{"compound": "OH-terminated Si(111) (one OH per surface Si atom)", "system": "surface Si atom (bonded to 3 Si, and to O of the adsorbate; 2.4 Å below the adsorbate-free surface's top heavy atom) beside reacted MoO2Cl2 (split into Cl2MoO (on O) and O (on Si)), coverage 0.87 per nm²", "method": "r²SCAN ΔSCF on r²SCAN+rVV10 geometries", "remark": "its lab check passed, but had no case like this; an idealized termination; other products may be lower", "Si 2p3/2 core ionization energy (relative to the vacuum level of the surface with no adsorbate, calibrated using one experimental peak) [eV]": 104.38, "Si 2p3/2 core-level shift with respect to the substrate line [eV]": 0.76, "Si 2p3/2 core-level shift excluding final-state screening, relative to the same line of the substrate [eV]": 0.47, "ΔBE_final(Si 2p3/2) vs. substrate peak [eV]": 0.29}